SrLaAgS3 (C2/m); DFT-HSE06; calculated band-gap energy: 1.86 eV
FeZrF6 (Immm); GW (G0W0@r²SCAN); calculated band-gap energy: 4.87 eV
VSe2 (Fmm2); DFT-HSE06; calculated band-gap energy: 0.70 eV
CsCdVBr6 (C2); DFT-HSE06; calculated band-gap energy: 2.75 eV
Fr2RaNb2O7 (C2/m); DFT-HSE06; calculated band-gap energy: 3.76 eV
C8H20N6NiS2 (P-1); DFT-HSE06; calculated band-gap energy: 3.62 eV
Sc2Ni4Zn3 (Cmce); DFT-r2SCAN; calculated band-gap energy: 0.00 eV
Cs2NaUOF5 (I4mm); DFT-HSE06; calculated band-gap energy: 3.65 eV